Computed values

At the binary-encounter-Bethe (BEB) theory on G0W0 levels//ωB97X-D3(BJ) level, gaseous SnEt3 (name: triethyltin) (remark: this method missed its lab check) shows a maximum total electron-impact ionization cross section of 23.6 Å². According to binary-encounter-Bethe (BEB) theory on G0W0 levels//ωB97X-D3(BJ), gaseous V(OiPr) (name: isopropoxovanadium) (remark: not checked against measurements) has a maximum total electron-impact ionization cross section of 15.8 Å² and an electron energy E_max at peak ionization cross section of 75 eV. According to binary-encounter-Bethe (BEB) theory on G0W0 levels//ωB97X-D3(BJ), gaseous Si(allyl)H3 (name: (allyl)silane) (remark: this method missed its lab check) has a maximum total electron-impact ionization cross section of 12.5 Å². According to binary-encounter-Bethe (BEB) theory on G0W0 levels//ωB97X-D3(BJ), gaseous Mo(CO)4(py) (name: tetracarbonyl(pyridine)molybdenum) (remark: not checked against measurements) has a maximum total electron-impact ionization cross section of 32.4 Å² and an electron energy E_max at peak ionization cross section of 80 eV. At the binary-encounter-Bethe (BEB) theory on G0W0 levels//ωB97X-D3(BJ) level, gaseous LaCl2(NiPr2) (name: dichloro(diisopropylamido)lanthanum) (remark: not checked against measurements) shows a maximum total electron-impact ionization cross section of 32.6 Å² and an electron energy E_max at peak ionization cross section of 70 eV. According to binary-encounter-Bethe (BEB) theory on Hartree-Fock orbitals with an ωB97M-V threshold, gaseous IrCp(vtms) (name: (cyclopentadienyl)(vinyltrimethylsilane)iridium) (remark: not checked against measurements) has a maximum total electron-impact ionization cross section of 34.2 Å² and an electron energy E_max at peak ionization cross section of 72 eV. According to binary-encounter-Bethe (BEB) theory on G0W0 levels//ωB97X-D3(BJ), gaseous S(OH)(OtBu) (name: (tert-butoxo)(hydroxo)sulfur) (remark: this method missed its lab check) has a maximum total electron-impact ionization cross section of 18.8 Å². According to binary-encounter-Bethe (BEB) theory on G0W0 levels//ωB97X-D3(BJ), gaseous Mo(O)H (name: hydridooxomolybdenum) (remark: not checked against measurements) has a maximum total electron-impact ionization cross section of 7.60 Å² and an electron energy E_max at peak ionization cross section of 74 eV. At the binary-encounter-Bethe (BEB) theory on Hartree-Fock orbitals with an ωB97M-V threshold level, gaseous CH2ClBr (name: bromochloromethane) (remark: this method missed its lab check) shows a maximum total electron-impact ionization cross section of 9.74 Å². According to binary-encounter-Bethe (BEB) theory on Hartree-Fock orbitals with an ωB97M-V threshold, gaseous GaHMe2 (name: hydridodimethylgallium) (remark: this method missed its lab check) has a maximum total electron-impact ionization cross section of 9.51 Å². According to binary-encounter-Bethe (BEB) theory on G0W0 levels//ωB97X-D3(BJ), gaseous VEt3(OH) (name: triethyl(hydroxo)vanadium) (remark: not checked against measurements) has a maximum total electron-impact ionization cross section of 25.5 Å² and an electron energy E_max at peak ionization cross section of 74 eV. According to binary-encounter-Bethe (BEB) theory on Hartree-Fock orbitals with an ωB97M-V threshold, gaseous SiH2(NCMe) (name: (acetonitrile)dihydridosilicon) (remark: this method missed its lab check) has a maximum total electron-impact ionization cross section of 11.0 Å².